First-principles data

1. tetragonal ScNb$_2$Al (space group P4/mmm): PET-OMat-S (machine-learned potential) elastic constant C44 62.86 GPa, Poisson's ratio (Hill average) 0.387
2. tetragonal Y$_2$ScInO (space group P4/mmm): MACE-MPA-0 (machine-learned potential) elastic constant C44 70.03 GPa, Poisson's ratio (Hill average) 0.228, longitudinal speed of sound in a polycrystal 5.099 km/s, transverse speed of sound in a polycrystal 3.026 km/s, elastic Debye temperature 361.6 K
3. TaWGeSi3 (space group P4mm): PET-OMAD-S (machine-learned potential) elastic constant C44 153.3 GPa, Poisson's ratio (Hill average) 0.206, longitudinal speed of sound in a polycrystal 6.050 km/s, transverse speed of sound in a polycrystal 3.679 km/s, elastic Debye temperature 499.1 K
4. rhombohedral Al$_4$NAs$_2$P (space group R3m): GFN1-xTB (tight binding) elastic constant C44 23.85 GPa, Poisson's ratio (Hill average) 0.321, Vickers hardness (empirical estimate) 4.403 GPa, longitudinal speed of sound in a polycrystal 5.810 km/s, transverse speed of sound in a polycrystal 2.984 km/s, elastic Debye temperature 371.6 K